Simulation summary

Mn2Fe5 (space group R-3m) by MACE-MPA-0 (machine-learned potential) → bulk elastic modulus 77 GPa
wurtzite AlN (space group P63mc) by MACE-MPA-0 (machine-learned potential) → bulk elastic modulus 176 GPa; vs experiment: bulk modulus 202 GPa (wurtzite)
Pt2NI (space group P-4m2, #115) by MACE-MPA-0 (machine-learned potential) → bulk elastic modulus 71 GPa
Sr2FeNiO6 (space group Fm-3m, #225) by PET-OMat-S (machine-learned potential) → bulk elastic modulus 120 GPa
1T-hafnium diselenide by LDA → bulk elastic modulus 41 GPa
Zn5HgSe2Te4 (space group P3m1, #156) by Stillinger-Weber (force field) → bulk elastic modulus 62 GPa
Ba2HfNbO6 (space group P4/mmm, #123) by PBE → bulk elastic modulus 161 GPa
Fe3Si (triiron silicide) (space group Pm-3m, #221) by PBEsol → bulk elastic modulus 207 GPa
In2Al5Sb7 (space group I-4m2, #119) by SevenNet-l3i5 (machine-learned potential) → bulk elastic modulus 42 GPa
LiNbO3 (lithium niobate) (space group Cmcm, #63) by PET-OMAD-S (machine-learned potential) → bulk elastic modulus 73 GPa; vs experiment: LiNbO3 (trigonal, R3c): bulk modulus 114.9 GPa (single crystal, 293 K, Hill average of single-crystal constants, adiabatic, resonance)
ZrTi2N3 (space group Cmcm, #63) by PET-OMat-S (machine-learned potential) → bulk elastic modulus 250 GPa
Fe3Co5 (space group Pmm2, #25) by EAM (force field) → bulk elastic modulus 155 GPa
Hf2Zr2TiSe10 (space group R-3m, #166) by SevenNet-l3i5 (machine-learned potential) (remark: doubtful: it relaxed to a cell whose proportions differ from the given one's by over 8%) → bulk elastic modulus 81 GPa
Zn2SeTe (space group P3m1) by LDA → bulk elastic modulus 58 GPa
Al2TaVO8 (space group P2, #3) by PET-OMAD-S (machine-learned potential) → bulk elastic modulus 215 GPa
Ga4Al2N3P3 (space group P3m1, #156) by PBEsol → bulk elastic modulus 114 GPa
cubic zirconia by PBEsol → bulk elastic modulus 255 GPa; vs experiment: ZrO2 (cubic, Fm-3m): bulk modulus 239 GPa (film, nanostructure, nanocrystalline, 5-10 nm grains, stabilizer-free, derived from indentation, nanoindentation)
Ca3Ag3PSb2 (space group P-6, #174), using the Ca3Ag3PAs2 cell parameters by PBEsol → bulk elastic modulus 102 GPa
ScZnAlO4 (space group R3m) by rigid-ion Morse (force field) → bulk elastic modulus 201 GPa
InAlO3 (space group P63/mmc, #194), using the InGaO3 cell parameters by PBE → bulk elastic modulus 136 GPa
ordered Ta0.5Nb0.5Al3 (space group C2/m, #12), C2/m configuration, 83% heteroatomic pairs by MACE-MPA-0 (machine-learned potential) → bulk elastic modulus 161 GPa
TiSiO4 (titanium orthosilicate) (space group Cmmm, #65) by PBE+U → bulk elastic modulus 233 GPa
CuZn5O6 (space group P-4m2, #115) by SevenNet-l3i5 (machine-learned potential) → bulk elastic modulus 130 GPa
NbPbSi2Ge4 (space group Pm, #6) by SevenNet-l3i5 (machine-learned potential) → bulk elastic modulus 59 GPa